| Formula | Case | Method | Remark | E − E_bulk(rutile, P42/mnm) [meV per cation] | ΔE_bulk of the parent crystal vs. rutile (P42/mnm) [meV per cation] |
|---|---|---|---|---|---|
| 6-cation-layer unsupported (101) slab of anatase TiO₂ (space group I41/amd) | pristine surface | LDA on r2SCAN+rVV10 geometries | not checked against measurements; these methods wrongly put other TiO2 phases below rutile | 124.7 | -35.8 |